## Pd$_{5}$Eu$_{4}$P$_{5}$ (space group Cmcm, orthorhombic)
PBE+U results
heat of formation: -0.98 eV atom⁻¹

## VPdCoNi (space group Pmmm)
DFT-HSE06 results
remark: doubtful: it includes the strain energy of another functional's geometry
heat of formation: 0.12 eV atom⁻¹

## Zr$_{2}$MnIn$_{2}$S$_{6}$ (space group C2/m, monoclinic)
DFT-PBEsol results
heat of formation: -1.03 eV atom⁻¹

## Sn$_{2}$NbTe$_{6}$ (space group C2/m, monoclinic)
r2SCAN+D3(BJ) results
heat of formation: -0.24 eV atom⁻¹

## magnesium pyrovanadate (space group P-1, triclinic)
DFT-PBEsol results
heat of formation: -2.63 eV atom⁻¹
expt.: formation enthalpy -2835.9 kJ/mol, or -2.672 eV/atom (triclinic, 298 K)

## Al$_{5}$GaNi$_{6}$ (space group Cmmm, orthorhombic)
DFT-r2SCAN results
heat of formation: -0.63 eV atom⁻¹

## Mo$_{2}$NbTa$_{3}$ (space group I4/mmm, tetragonal), ordering with I4/mmm symmetry, 67% of pairs unlike
rSCAN results
remark: doubtful: it includes the strain energy of another functional's geometry
heat of formation: -0.12 eV atom⁻¹

## Sr$_{2}$Sb$_{3}$AsP$_{2}$ (space group P1, triclinic)
DFT-HSE06 results
heat of formation: -0.54 eV atom⁻¹